{"formula": "La3TlN", "sg": "Pm-3m, #221", "case": "temperature: 1200", "xc": "PET-MAD, by classical dynamics at 300 K", "linear thermal expansion at 300 K in dynamics under a universal potential [10⁻⁶/K]": 13.1}
{"formula": "GdF3", "sg": "P63/m, #176", "case": "temperature: 1200", "xc": "PET-OMat, by classical dynamics at 300 K", "linear thermal expansion at 300 K in dynamics under a universal potential [10⁻⁶/K]": 19.4}
{"formula": "double perovskite Ba2DyTaO6", "sg": "I4/m, #87", "case": "temperature: 800", "xc": "PET-OMat, by classical dynamics at 300 K", "linear thermal expansion at 300 K in dynamics under a universal potential [10⁻⁶/K]": 9.5}